DFT (r2SCAN) predicts that Y₃Ag₂ (I4/mmm) has a N(E_F) of 0.59 per eV per atom.
DFT (r2SCAN) predicts that Sc₃RuIr₂ (P3̄m1) has a ΔE_f of -0.98 eV/atom.
DFT (r2SCAN) predicts that YMgAu₄ (C2/m) has a reflectivity (450 nm) of 47 %, a reflectivity (550 nm) of 63 %, a reflectivity (633 nm) of 62 % and a reflectivity (650 nm) of 60 %.
DFT (r2SCAN) predicts that CaNiGeSi₂ (I4mm) has an average Bader charge of Ca of 1.39 e, an average Bader charge of Ni of -0.83 e, an average Bader charge of Ge of -0.64 e and an average Bader charge of Si of 0.05 e.